DFT results

At the DFT (r2SCAN) level, tetragonal Pb$_{2}$CdSeTe$_{2}$ (I4mm) shows an atomic volume of 30.9 Å³ per atom.
At the DFT (PBE) level, Pb3Mg2S4Se (R3m) shows an atomic volume of 23.9 Å³ per atom.
According to DFT (PBEsol), orthorhombic Ti$_{2}$VWSi$_{8}$ (C222) has a theoretical bandgap of 0.00 eV.
According to SevenNet-l3i5+D3(BJ) (machine-learned potential), CeCuSnH (P-3m1) (remark: without LO-TO splitting) has a highest optical phonon frequency at Γ of 1078 cm⁻¹.
At the GFN1-xTB (tight binding) level, trigonal SnGeSi (P3m1) (-1.2% [0001] uniaxial strain) shows an E$_{strain}$ of 1.115 meV per atom and a uniaxial normal stress (compression negative) of -1.066 GPa.
According to PET-MAD-S 1.6 (machine-learned potential), Si (Ia-3) has a bulk modulus K of 86 GPa. When Si (Ia-3) is measured, the bulk modulus is 117 GPa (Si-III (bc8), pressure derivative fixed at 5, compression).
According to WC, body-centered tetragonal Sn (I4/mmm) (I4/mmm starting geometry) (remark: doubtful) has an average Fermi velocity of 14.79 10⁵ m/s.
At the DFT (PBEsol) level, hexagonal TaCu (P$\bar{6}$m2) shows a ΔE$_{f}$ of 0.26 eV/atom.
At the DFT (PBEsol) level, GaTa (Cmmm) (remark: without LO-TO splitting) shows a highest optical phonon frequency at Γ of 244 cm⁻¹.
According to DFT (r2SCAN), monoclinic Ti$_{3}$O$_{5}$ (C2/m) ((100)-plane biaxial strain: -0.5%) has an E$_{strain}$ of 0.611 meV per atom and a mean in-plane stress (negative in compression) of -1.647 GPa.
According to DFT-LDA, Li6TeO6 (R-3) (remark: doubtful) has a hole effective mass (harmonic mean over directions) of 5.684 m_0.
At the DFT-LDA level, hexagonal TiCo$_{6}$Ge$_{6}$ (P6/mmm) ((11$\bar{2}$0)-plane biaxial strain: -2%) shows a density of states within about 0.4 eV of the Fermi energy of 0.773 states/eV per atom.